PBEsol run on TiAl5 in C2/m finished: volume per atom = 16.0 Å^3/atom
HISS run on Sc2InGa2N5 in C2/m (remark: doubtful) finished: harmonic mean of the directional hole effective masses = 0.491 m_0
LDA run on Y2SiBr2 in R-3m finished: volume per atom = 26.3 Å^3/atom
SevenNet-l3i5 (machine-learned potential) run on In2Ga3N5 in I-4m2 finished: elastic stiffness constant C44 = 94.35 GPa, ν_VRH = 0.304, calculated Vickers hardness (empirical relation) = 10.41 GPa, longitudinal wave velocity of the polycrystalline aggregate = 6.237 km/s, transverse wave speed cT in a polycrystalline solid = 3.307 km/s, elastic Debye temperature θD = 463.2 K
PBEsol run on CsLiZnS2 in I-4m2 finished: volume per atom = 22.2 Å^3/atom
PBEsol run on LiC2O2 in C2/m, under biaxial strain of -1% in the (010) plane finished: lowest zone-centre optic mode frequency (negative when imaginary) = 85.43 cm⁻¹
HSE06 run on Zr3AgAu5Al3 in Imm2 finished: volume per atom = 18.0 Å^3/atom
TPSS run on NbSn3S8 in P-3m1 finished: calculated Eg = 0.00 eV
HISS+SOC run on MgNb2Si2 in P4/mbm finished: volume per atom = 15.8 Å^3/atom
HSE06 run on Pr2Sn2O5S2 in I4/mmm finished: largest atomic spin magnetic moment = 1.937 μ_B
rSCAN run on Ag5Sn in R32 finished: volume per atom = 18.2 Å^3/atom
PET-MAD-S 1.6 (machine-learned potential) run on AgBiF4 in I41/amd, +2.4% biaxial strain in the (001) plane, other dimensions held finished: total energy per atom referenced to zero strain = 9.135 meV/atom, avg. in-plane stress (+ = tension) = 3.823 GPa
r2SCAN+D3(BJ)-ATM run on Ba2La2O2SeS2 in C2/m finished: direction-averaged optical dielectric constant = 4.688, isotropically averaged refractive index n(λ → ∞) = 2.165
PET-OMat-S (machine-learned potential) run on TiTaSi in P4/nmm (remark: doubtful: the cell is unstable against strain in DFT) finished: elastic stiffness constant C11 = 177.0 GPa, elastic stiffness constant C12 = 182.3 GPa, elastic stiffness constant C13 = 82.68 GPa, elastic stiffness constant C33 = 316.3 GPa, elastic stiffness constant C44 = 58.99 GPa
HSE06 run on Zn2PbSnS4 in P2/m finished: calculated Eg = 0.24 eV
rVV10 run on ThSe2Cl2 in C2/m, +1.5% biaxial strain in the (001) plane finished: calculated Eg = 0.70 eV
PBEsol run on In5AlP4As2 in P3m1 (remark: without LO-TO splitting) finished: highest phonon wavenumber at q = 0 (without LO–TO splitting) = 421 cm⁻¹
r2SCAN run on ScHfIrPd in F-43m finished: ΔEf = -0.96 eV per atom
r2SCAN+rVV10 run on Se2S in C2, under biaxial strain of -0.5% in the (010) plane (remark: doubtful: it relaxed to a cell whose proportions differ from the given one's by over 8%) finished: calculated Eg = 1.50 eV
PBEsol run on bismuth(III) selenide (Bi2Se3) in P21/m finished: elastic Debye temperature θD = 136.2 K; vs measured: Bi2Se3 (R-3m): Debye temperature = 182 K
HSE06 run on CsHSe in Pm (remark: doubtful) finished: harmonic mean of the directional hole effective masses = 0.878 m_0
PBEsol run on Rh3Ir in Pm-3m, +1.5% axial strain in the [001] direction finished: volume per atom = 13.7 Å^3/atom
LDA run on Pb3Sn2SeTe4 in I4mm, +1.2% axial strain in the [100] direction finished: total energy per atom referenced to zero strain = 0.754 meV/atom, σ (uniaxial, tension positive) = 0.622 GPa
vdW-DF3-opt1 run on BiSbOS2 in Ima2, same cell size and shape as YBiOS2 finished: calculated Eg = 0.87 eV
PBEsol run on SrPb4Se5 in Immm (remark: doubtful) finished: static dielectric constant κ = 78.7
r2SCAN+SOC run on A15 Nb3Au, under biaxial strain of +0.5% in the (110) plane finished: DOS within ~0.2 eV of EF = 1.396 states/eV per atom, total energy per atom referenced to zero strain = 0.747 meV/atom, avg. in-plane stress (+ = tension) = 1.329 GPa
r2SCAN run on BeZn3SeS3 in Pmm2 finished: static dielectric constant κ = 8.5
PET-MAD-S 1.6 (machine-learned potential) run on Pd5Al in C2/m finished: lowest zone-centre optic mode frequency (negative when imaginary) = 64.48 cm⁻¹
LDA run on MgCd3SeTeS2 in Amm2 (remark: doubtful) finished: static dielectric constant κ = 9.9
HSEsol run on ZrPdNiSn in F-43m finished: calculated Eg = 0.00 eV
PBEsol run on BaSrTiS4 in P21/m finished: Hill shear modulus = 10.61 GPa, E_Hill = 28.91 GPa, ν_VRH = 0.362, longitudinal wave velocity of the polycrystalline aggregate = 3.665 km/s, transverse wave speed cT in a polycrystalline solid = 1.702 km/s
LDA (VWN) run on rhombohedral BaTiO3 in R3m finished: calculated Eg = 2.26 eV; vs measured: BaTiO3 (P4mm): band gap = 3.1 eV (bulk)